Calculated properties

Q: What does DFT-r2SCAN give for the (221) facet of Gd2Pt2Cd in P4/mbm?
A: The surface energy is 1.19 J m-2.

Q: What does DFT-r2SCAN give for the (01-18) facet of RuRh4 in R-3m?
A: The surface energy is 2.51 J m-2.